DFT results

| crystal | case | functional | remark | activation barrier with respect to the separately adsorbed reactants [eV] |
|---|---|---|---|---|
| reaction Rh(Me-amd)(CO)2* + O* → Rh(Me-amd)(CO)* + CO2* on Rh(111) | Me-amd: N,N'-dimethylacetamidinate | RPBE//rev-vdW-DF2 | the saddle is only one stage's, and another may be higher; DFT didn't follow the whole path | 1.45 |
| reaction SiN(CH3)2* + H* → HN(CH3)2* + Si* on Ru/Si-terminated CsCl-type RuSi(110) | - | RPBE//rev-vdW-DF2 | the saddle is only one stage's, and another may be higher; DFT didn't follow the whole path | 1.82 |
| reaction MoH2Cp2* + H* → MoH2(Cp)* + CpH* on Mo(110) precovered with 11.4 H per nm² | A = 1.75 nm² | optB88-vdW//rev-vdW-DF2 | the same calculation in rev-vdW-DF2 missed its lab check on clean surfaces' barriers; an adsorbed state may be short-lived; the barrier may be far too high, as the path may not begin at the reactant's lowest pose; the barrier may be too low, as DFT didn't follow the whole path; DFT didn't follow the whole path | 1.75 |
| Rh(CH₂CHCH₂)₂(a) + H(a) → Rh(CH₂CHCH₂)(a) + CH₃CHCH₂(a) step at the silicon-terminated (011) plane of the MnP-type phase of RhSi (indexed with b < a < c) | - | RPBE//rev-vdW-DF2 | the saddle is only one stage's, and another may be higher; DFT didn't follow the whole path | 0.65 |
| surface step Al(C₂H₅)₃* + RhCl(CO)₂* → Al(C₂H₅)₃Cl* + Rh(CO)₂* on the Al/Rh-terminated (110) face of RhAl | - | rev-vdW-DF2 | this method missed its lab check; a lower path, on which other bonds change too, may exist | 0.37 |
| reaction CH₂CO* + O* → CHCO* + OH* on the Pt(111) surface | - | optB88-vdW//rev-vdW-DF2 | the same calculation in rev-vdW-DF2 missed its lab check | 1.29 |
| the reaction cymene* + O* → cyclo[C(C(CH3)2)CHCHC(CH3)CHCH]* + OH* on Ru(10-11) | cymene: p-cymene | r2SCAN+rVV10//rev-vdW-DF2 | the same calculation in rev-vdW-DF2 missed its lab check; the barrier may be too low, as DFT didn't follow the whole path | 1.38 |
| reaction Mo(Cp)* + H* → Mo* + CpH* on Si-terminated Mo3Si(110) | - | rev-vdW-DF2 | this method missed its lab check; a lower minimum lies just before the saddle; only an estimate, as no saddle converged | 2.78 |
| reaction Ni(acac)* + O* → Ni(CH3C(O)CHC(CH2)O)* + OH* on Ni(111) | acac: acetylacetonate | r2SCAN+rVV10//rev-vdW-DF2 | the same calculation in rev-vdW-DF2 missed its lab check; the barrier may be too low, as DFT didn't follow the whole path | 0.64 |
| reaction SiCl* + H* → HCl* + Si* on Co/Si-terminated CoSi(100) precovered with 16.2 Si per nm² | A = 1.17 nm² | r2SCAN+rVV10//rev-vdW-DF2 | the same calculation in rev-vdW-DF2 missed its lab check on clean surfaces' barriers; the surface itself rearranges; the layer rearranges into a lower form than its reference; an adsorbed state may be short-lived; the barrier may be far too high, as the path may not begin at the reactant's lowest pose; the layer is metastable; the slab's lower magnetic state isn't used | 2.89 |
| reaction CCHCHO* + O* → CCHCO* + OH* on the Co(0001) surface | - | r2SCAN+rVV10//rev-vdW-DF2 | the same calculation in rev-vdW-DF2 missed its lab check | 1.20 |
| the reaction Ta(Cp)* + H* → Ta* + CpH* on Al-terminated Al3Ta(110) | - | rev-vdW-DF2 | this method missed its lab check; only an estimate, as no saddle converged | 2.85 |
| reaction of adsorbed N(CH₃)₂ with adsorbed CH₃OH to form adsorbed HN(CH₃)₂ and CH₃O on W(110) | - | r2SCAN+rVV10//rev-vdW-DF2 | the same calculation in rev-vdW-DF2 missed its lab check | 0.51 |
| reaction CH₂CH₂CCCHCHC* + O* → CHCH₂CCCHCHC* + OH* on the Ir(211) surface | - | RPBE//rev-vdW-DF2 | - | 1.53 |
| surface reaction Cu(C₂H₅)(ads) + H(ads) → Cu(ads) + C₂H₆(ads) on Cu(111) | - | r2SCAN+rVV10//rev-vdW-DF2 | the same calculation in rev-vdW-DF2 missed its lab check; the saddle is only one stage's, and another may be higher; DFT didn't follow the whole path | 0.74 |
| the reaction SiI* + H* → HI* + Si* on Si-terminated ZrSi2(021) (axes c < a < b) | - | RPBE//rev-vdW-DF2 | a lower path, on which other bonds change too, may exist; only an estimate, as no saddle converged | 1.62 |